Calculated properties

When the recoil ejection of Ga from the surface of uncovered GaN(10-10) substrate (kick along the outward normal to the Ga atom, which has 3 Ga-N bonds to the surface and lies 0.26 Å below the highest atom, 0.99 nm² cell at 0 K, one trajectory after a recoil of 10.3 eV) is calculated with r2SCAN molecular dynamics, the magnetic moment from the spin density inside the Ga's atomic spheres at a simulation time of 98.93 fs is 0.02 Bohr magnetons, the magnetic moment from the spin density inside the Ga's atomic spheres at a simulation time of 121.38 fs is 0.05 Bohr magnetons and the magnetic moment from the spin density inside the Ga's atomic spheres at a simulation time of 146.64 fs is 0.12 Bohr magnetons.